Crystal	Space group	Functional	Remark	ΔHf [eV/atom]
LaSc5Al4	P4/mmm	HSE06 hybrid DFT	doubtful: it includes the strain energy of another functional's geometry	-0.39